First-principles data

| crystal | symmetry | case | method | result |
|---|---|---|---|---|
| PbCd4S3Te2 | Cm, #8 | using the Cd4HgS3Te2 cell parameters | r2SCAN meta-GGA | calculated lowest direct band-gap energy E_dir 1.712 eV |
| C22H24Se4 | P-1 | - | HSE06+D3(BJ) | calculated VBM–CBM gap 2.2 eV |
| Au2InSb | P21/m, #11 | - | HSE06 hybrid DFT | N(E) within ~0.2 eV of EF 0.391 states/eV per atom |
| Ga3In2As4Sb | I-4m2, #119 | ε_[100] = +2%, uniaxial | r2SCAN meta-GGA | atomic volume 26 Å³ per atom |